At the r²SCAN level, the (210) surface of celestine (SrSO4) (top layer O, then O and SrSO2) shows a surface energy of 0.42 J/m². According to r2SCAN+rVV10, a (110)-oriented IrF5 surface (C2/c, No. 15) (top layer F, then F and F) has a surface energy of 0.16 J/m². At the r²SCAN level, a (11-20)-oriented YRu3B2 surface (P6/mmm, No. 191) (top layer half a layer of Ru, then YRuB2) shows a surface energy of 2.31 J/m². According to r²SCAN, a (001)-oriented Ba3Si4P6 surface (P21/m, No. 11) (top layer 2 P, then Ba) has a surface energy of 0.65 J/m². At the r²SCAN level, a (010)-oriented Sr2V2O7 surface (C2/m, No. 12) (top layer Sr, then 2 O) shows a surface energy of 0.64 J/m². According to r2SCAN+U, the (100) surface of Ga2AlVO6 (C2/c) (ending in Ga over O) has a surface energy of 1.39 J/m². According to r2SCAN+rVV10, a (110)-oriented MgHg2Te3 surface (Cmc21, No. 36) (top layer MgHgTe2, then Hg2Te2) has a surface energy of 0.32 J/m². At the r²SCAN level, the (001) surface of PrCo2B2C (I4/mmm) (ending in half a plane of PrC over B) shows a surface energy of 2.00 J/m². According to r2SCAN+rVV10, the (10-1) surface of C3H4KN7O (P21) (ending in K (out of KH) over O, H (out of KH) and HN2) has a surface energy of 0.23 J/m². According to r2SCAN+rVV10, a (20-1)-oriented InGeS3 surface (C2/m, No. 12) (top layer S, then InS) has a surface energy of 0.20 J/m². At the r²SCAN level, the (100) surface of Y3Ir (Pnma) (ending in 2 Y over Ir) shows a surface energy of 1.15 J/m². At the r²SCAN level, a (011)-oriented Ag(AsF6)F surface (Pnma, No. 62) (top layer F, then F) shows a surface energy of 0.09 J/m². According to r²SCAN, a (101)-oriented alpha-CsHF2 surface (I4/mcm, No. 140) (top layer half a layer of Cs, then F) has a surface energy of 0.23 J/m². According to r2SCAN+U, a (010)-oriented Ce2NCl3 surface (Ibam, No. 72) (top layer Cl, then Ce) has a surface energy of 0.30 J/m². According to r²SCAN, a (101)-oriented RuSb surface (Pnma, No. 62) (top layer Sb, then Ru2Sb) has a surface energy of 1.34 J/m². At the r²SCAN level, a (20-1)-oriented Bi2RuO6 surface (C2/m, No. 12) (top layer O, then O, O and RuO) shows a surface energy of 0.51 J/m². According to r²SCAN, a (110)-oriented Mg4Ni surface (I4/m, No. 87) (top layer Mg, then Mg and Ni) has a surface energy of 0.75 J/m². According to r2SCAN+rVV10, a (100)-oriented RbBaTaS4 surface (Pnma, No. 62) (top layer S (out of BaS), then Ba) has a surface energy of 0.52 J/m². At the r²SCAN level, a (001)-oriented Cu4Mo5O17 surface (P-1, No. 2) (top layer Cu, then O, half a layer of O and O) shows a surface energy of 0.40 J/m². At the r2SCAN+rVV10 level, a (10-1)-oriented C5H3ClCuNS surface (P21/c, No. 14) (top layer H, then SCl, H and C) shows a surface energy of 0.21 J/m². At the r²SCAN level, a (110)-oriented TaNiGa surface (F-43m, No. 216) (top layer TaNiGa, then TaNiGa) shows a surface energy of 2.79 J/m². According to r2SCAN+rVV10, a (100)-oriented Cs2WS4 surface (Pnma, No. 62) (top layer CsS, then CsS2) has a surface energy of 0.26 J/m². According to r²SCAN, a (010)-oriented Ca4GeN4 surface (P-1, No. 2) (top layer Ca, then Ca and N) (remark: The ionisation energy lies outside the usual range, so it may be wrong) has a surface energy of 1.05 J/m². According to r2SCAN+rVV10, a (100)-oriented Ba3SiS5 surface (Pnma, No. 62) (top layer Ba, then S and 2 S) has a surface energy of 0.66 J/m². At the r²SCAN level, the (100) surface of MgIn2F4 (C2/c) (ending in In over F) shows a surface energy of 0.19 J/m². According to r²SCAN, a (101)-oriented DyCu2Ge2 surface (I4/mmm, No. 139) (top layer half a layer of Dy, then Cu) has a surface energy of 1.42 J/m². According to r2SCAN+U+rVV10, a (100)-oriented C14H30CoN2O16 surface (P-1, No. 2) (top layer O, then O and CH4O) has a surface energy of 0.25 J/m². According to r2SCAN+rVV10, a (110)-oriented SrCaAuBi surface (F-43m, No. 216) (top layer SrCaAuBi, then SrCaAuBi) has a surface energy of 0.68 J/m². According to r²SCAN, a (110)-oriented Sr2RhF8 surface (C2/m, No. 12) (top layer F, then Sr) has a surface energy of 0.54 J/m². According to r2SCAN+rVV10, a (40-1)-oriented SnTe2S6 surface (C2/m, No. 12) (top layer S, then Te) has a surface energy of 0.23 J/m². According to r²SCAN, the (0001) surface of Ta2N (P-31m) (ending in half a plane of N over 3 Ta) has a surface energy of 2.82 J/m². At the r²SCAN level, a (10-1)-oriented Sc6AsS5 surface (C2/m, No. 12) (top layer Sc6AsS5, then Sc6AsS5) shows a surface energy of 0.65 J/m².